compound & space group & system & method & mean bond length at the La site for 12-fold coordination [angstrom] \\
\hline
orthorhombic Sn₅PbLaCa & Pmmm & 2 + 2 superlattice & PBEsol & 3.369 \\